DFT results

* perovskite KMgF3 [Pm-3m], Bi substituting for Mg, 12.5% Bi: GGA-PBE total magnetization of the cell 1 μ_B, max. atomic spin moment m_s 0.380 μ_B
* N₂OSiTi [Cc], substitutional chlorine impurity at the oxygen site (Cl_{O}), Cl doping level: 16.7%: r²SCAN total magnetization of the cell 1 μ_B, max. atomic spin moment m_s 0.376 μ_B
* FeKSe₂ [C2/c], neutral iron monovacancy (V_{Fe}), periodic cell with 32 atoms: GGA-PBEsol total magnetization of the cell 2 μ_B, max. atomic spin moment m_s 2.624 μ_B
* Ge₅N₈Si [Cc], substitutional carbon impurity at the nitrogen site (C_{N}) (site 6 of 8), 1 out of 16: r²SCAN total magnetization of the cell 1 μ_B, max. atomic spin moment m_s 0.474 μ_B
* Y2O3 [R-3c], neutral H interstitial, 30-atom cell: GGA-PBE total magnetization of the cell 1 μ_B, max. atomic spin moment m_s 0.611 μ_B
* GaS, neutral gallium-on-sulfur antisite defect (Ga_{S}) in a sheet, periodic cell with 36 atoms: GGA-PBE total magnetization of the cell 1 μ_B, max. atomic spin moment m_s 0.127 μ_B
* PbSSeZn [P3m1], substitutional bismuth impurity at the lead site (Bi_{Pb}) (4-fold site), 1 out of 8: r²SCAN (remark: doubtful: the moment doesn't fit the electron count, so bands are partly filled on this k-mesh) total magnetization of the cell 0.556 μ_B, max. atomic spin moment m_s 0.064 μ_B
* Cd₃S₅SeZn₃ [P3m1], neutral zinc monovacancy (V_{Zn}) (next to 3 S and 1 Se), periodic cell with 36 atoms: GGA-PBEsol (remark: doubtful) total magnetization of the cell 0.023 μ_B